{"formula": "Si (Fd-3m) with N on 1.85% of the Si sites (9.2×10²⁰ cm⁻³)", "case": "periodic array of neutral dopants, at the undoped r2SCAN lattice, site symmetry 3m, no spin-orbit coupling", "xc": "HSE06 on r2SCAN geometries", "remark": "not checked against measurements; another form is close in energy, and other methods may prefer it", "magnetic moment per impurity atom [μ_B]": 0.99, "magnetisation projected onto the N atom [μ_B]": 0.06, "contribution of N's neighbours to the magnetic moment [μ_B]": 0.24}
{"formula": "Si0.5Ge0.5(100)-(2×1), with one H on each dimer atom, then modified (added HCl: 1.6 per nm²)", "case": "recoil ejection of SiH2 from the surface, kick along the outward normal to the group SiH2 as a whole, which has 1 Si-Si and 1 Si-Ge bonds to the surface and whose Si lies 1.87 Å below the highest atom, 1.22 nm² cell at 0 K", "xc": "r2SCAN", "length of its Si-Si bond to the surface (before the kick) [Å]": 2.34, "Si–Ge bond length to the surface before the recoil [Å]": 2.38, "mean Si-H bond length within the group (before the kick) [Å]": 1.48, "total QTAIM charge of the group prior to recoil [e]": 0.13}
{"formula": "Ir(C2H4)2Cp adsorbed on Ir(111)", "xc": "optB88-vdW//rev-vdW-DF2", "remark": "the same calculation in rev-vdW-DF2 missed its lab check", "formation energy (against Ir(C2H4)2Cp(g)) [eV]": -1.12, "formation energy, ΔE_form, using solid Ir, CH4 gas and H2 gas as references [eV]": 9.63}
{"formula": "amorphous oxide with a metal composition of In:Ga:Zn = 1:1:2", "case": "O atom (bonded to 2 Ga and 1 Zn; 2.49 Å from the defect) at an O vacancy holding one H (charge -1; as H on metal; the missing O was bonded to 2 Ga and 1 Zn; nearest metals In at 1.8 Å, Zn at 2.1 Å, Ga at 2.7 Å, In at 3.0 Å and Ga at 3.1 Å)", "xc": "r2SCAN", "remark": "not checked against measurements; a learned potential made the glass; it may ionize in a larger cell; metals trap two of the electrons, and in HSE06 such forms are almost never as stable as charge +1; without the cell's charged background, about 0.2 eV higher per unit of positive charge; with the core hole its sign may differ", "initial-state ΔBE(O 1s) vs. the O mean in the defect-free film [eV]": 0.20, "initial-state O 1s core-level shift (CLS) from the same atom's binding energy in the pristine structure [eV]": -0.11}
{"formula": "tetragonal (P42/nmc) ZrO2 with Y on 12.5% of the cation sites and W on 6.25% of the cation sites", "case": "stress-free, one quasi-random Zr26Y4W2O64 cell", "xc": "r2SCAN", "remark": "not checked against measurements; the tetragonal cell is distorted, and is tetragonal only on average", "minimum pseudocubic lattice parameter [Å]": 5.116, "intermediate pseudo-cubic cell parameter [Å]": 5.141, "longest edge of the pseudocubic cell [Å]": 5.260}
{"formula": "monoclinic (P21/c) Hf0.5Zr0.5O2 with Ga on 6.25% of the cation sites and compensating vacancies on 1.56% of the O sites", "case": "clamped to the polar phase's (111) plane at +2% biaxial strain, in its own lowest orientation, one quasi-random Hf15Zr15Ga2O63 cell", "xc": "HSE06 on r2SCAN+rVV10 geometries", "remark": "not checked against measurements", "shift of the highest occupied level from its position in the polar Pca2_1 film, using anion alignment [eV]": -0.12, "conduction-band offset relative to the polar Pca21 film (anion-aligned) [eV]": 0.14}
{"formula": "aqueous cleavage of the Sn-O bond of Sn(OH)3-OZn(OH)(H2O)2 (a cluster model of an oxide of In, Ga, Zn or Sn, such as IGZO or ITO) by F⁻", "case": "3 additional explicit water molecules, 1 M etchant, pathway in which the metal first binds the incoming group", "xc": "PBE0-D3(BJ)/SMD//B3LYP-D4", "remark": "this method missed its lab check; includes the metal's uptake of water; the metal may hold too few waters; forms with a further bridge, which can be much lower, were left out", "reactant-complex free energy at 25 °C, referenced to the free reactants [kJ mol⁻¹]": -77.4, "ΔG of TS1 for Sn-F bond formation at 25 °C with respect to the separate reactants [kJ mol⁻¹]": -40.0, "ΔG(INT) relative to isolated reactants (bond unbroken, new metal-bound group other than H₂O, T = 25 °C) [kJ mol⁻¹]": -88.6, "G_rel(TS2) at 25 °C (Sn–O bond rupture, isolated reactants = 0) [kJ mol⁻¹]": -38.8, "ΔG of the product complex vs. separated reactants (25 °C) [kJ mol⁻¹]": -76.5}
{"formula": "dissociation of adsorbed SiBr2I2 into SiBrI2* and Br* on Si-terminated NbSi2(10-12)", "xc": "rev-vdW-DF2", "remark": "not checked against measurements", "reaction energy E_rxn, non-interacting separate adsorbates [eV]": -1.57}
{"formula": "clean (-111)-oriented monoclinic ZrO2 surface", "case": "O atom (in C5H7O2; bonded to C, and to Zr of the surface; one of 2 alike) of reacted acetylacetone (enol) (split into C5H7O2 (on Zr) and H (on O)), adsorbate coverage of 0.75 per nm²", "xc": "r2SCAN+rVV10", "remark": "other products may be lower", "O-C bond distance [Å]": 1.28, "r(O_ads–Zr_surf) [Å]": 2.14, "vertical distance above the highest heavy atom of the adsorbate-free surface [Å]": 1.0}
{"formula": "Lu-doped wurtzite AlN with Lu on 8.33% of cation sites", "case": "(0001) film, -1% biaxial strain, one Al44Lu4N48 SQS, single-domain", "xc": "PBEsol", "remark": "not checked against measurements", "piezoelectric stress constant e33 [C/m2]": 1.55, "piezoelectric stress constant e31 [C/m2]": -0.71, "piezoelectric stress constant e15 [C/m2]": -0.40, "e31,f piezoelectric coefficient of a substrate-clamped film [C/m2]": -1.27}
{"formula": "W", "sg": "Im-3m", "case": "under a constant hydrostatic pressure of 4 GPa, in tension along [111], other stresses relaxed, stress and strain counted from the hydrostatic state", "xc": "r2SCAN", "remark": "not checked against measurements", "ideal tensile strength (first maximum of the true stress) [GPa]": 45.1, "engineering tensile strain at peak stress [%]": 25}
{"formula": "bare Mo(110) surface against a hydroxylated ZrO2(-111) surface of the monoclinic phase, with 4.5 bridging OH per nm²", "case": "initial uptake of Mo(C6H6)2 with no inhibitor, precursor partial pressure 10 Pa", "xc": "transition-state theory on optB88-vdW//r2SCAN+rVV10 (no better than guessing on published processes)", "remark": "r2SCAN+rVV10 missed its lab check on sticking probabilities; first steps on ideal surfaces, not a film's selectivity; this approach missed its lab check on selectivity; uptake on Mo(110) may be too high; uptake on ZrO2 is rough", "log10 of the uptake rate ratio of Mo(110) to ZrO2 at 150 °C": 20.0, "log10 of the uptake rate ratio of Mo(110) to ZrO2 at 250 °C": 17.0, "log10 of the uptake rate ratio of Mo(110) to ZrO2 at 350 °C": 15.0}